{"formula": "Rb4AuBr2Cl", "sg": "P2/m", "xc": "LDA", "shear modulus (Hill average) [GPa]": 8.45, "Young's modulus (Hill average) [GPa]": 22.38, "Poisson's ratio (Hill average)": 0.324, "longitudinal speed of sound in a polycrystal [km/s]": 2.760, "transverse speed of sound in a polycrystal [km/s]": 1.409, "elastic Debye temperature [K]": 142.6}
{"formula": "HfV₈MoW₂", "sg": "P3m1, #156", "xc": "PET-OMat-S (machine-learned potential)", "shear modulus (Hill average) [GPa]": 65.35, "Young's modulus (Hill average) [GPa]": 176.2, "elastic constant C11 [GPa]": 289.6, "elastic constant C12 [GPa]": 143.3, "elastic constant C13 [GPa]": 152.2, "elastic constant C33 [GPa]": 269.8}